Simulation summary

Crystal  Symmetry  Case  Theory  Remark  Magnetic moment per atom [μB per atom]
rhombohedral Fe2BaP2O8  R-3, no. 148  -  DFT-LDA  -  0.62
trigonal Cu3NiCo2(11-20) surface  P3m1, no. 156  thickness t = 4.9 Å  HSE06 hybrid DFT  -  0.84
AgNiO2 (silver nickel oxide)  -  slab model of the (001) surface, ≈7-Å-thick layer with the outermost Ag substituted by Au, indices in the ordered crystal's lattice basis  HSEsol  -  0.30
trigonal FeBaTeO6(11-20) surface  P312, no. 149  thickness t = 10.2 Å  HLE16  -  0.44
cubic InCoIrHf(110) surface  F-43m, no. 216  thickness t = 6.7 Å  DFT (PBEsol)  doubtful: the cells may be in different spin or electronic states, so their differences needn't come from the stated change  0.03
K2IrCl2Br4  C2/m  (110) surface, 11.5 Å film  DFT (PBEsol)  -  0.11
monoclinic Sn2MoHfSe8  C2/m, no. 12  nanosheet, 1L nanosheet  HSE12s  not the ground state  0.15
trigonal CoMn2O6  P-31m, no. 162  nanosheet, 1L nanosheet  r2SCAN+D3(BJ)  -  0.78
RhMnSe4  P2/m  sheet, 2 layers  HSE06 hybrid DFT  -  0.40
tetragonal InMoO4  I4_1md, no. 109  -  DFT (PBEsol)  -  0.15
ScCr2Te4  C2/m  -  r2SCAN meta-GGA  -  1.00
trigonal Fe2Te  P-3m1, no. 164  -  HSE12s  -  2.07
rhombohedral Ni4Pd2Co  R3m, no. 160  -  optPBE-vdW  -  0.68
tetragonal Fe2YbGe2  I4/mmm, no. 139  -  PBEsol+SOC  4f moments left out  0.45
tetragonal NiPt2(001) surface  I4_1/amd, no. 141  thickness t = 17.1 Å  r2SCAN meta-GGA  -  0.56
rhombohedral Cu3Ni2Ru2(11-20) surface  R3m, no. 160  thickness t = 3.9 Å  DFT (PBEsol)  doubtful  0.22